Calculated properties

bare cubic TaN(100), distorted, etch step CH3F(g) → CH3 (on 1 Ta) + F (on 1 Ta) (CH3F breaking its C-F bond), 1.54 nm² cell | r²SCAN+rVV10 (remark: its electronic state is in doubt; the ideal slab's distortion is peculiar to this cell) | net Bader charge on the reacting Ta atom at the saddle point: 2.08 e | net Bader charge on the reacting C atom at the saddle point: 0.16 e | net Bader charge on the reacting F atom at the saddle point: -0.65 e